Simulation summary

compound; system; theory; remark; activation barrier relative to the adsorbed state [eV]; transition-state energy relative to the separated reactants [eV]
hydroxylated m-HfO₂(1̄11) (2.3 terminal OH/nm², 2.3 bridging OH/nm²); reaction Ru(dmbd)(CO)3 → Ru(dmbd)(CO)2* + CO (Ru(dmbd)(CO)3 = tricarbonyl(2,3-dimethylbutadiene)ruthenium), lateral cell area: 1.31 nm²; HSE06-D3(BJ)//r2SCAN+rVV10; r2SCAN+rVV10 missed its lab check on barriers; 1.52; 0.39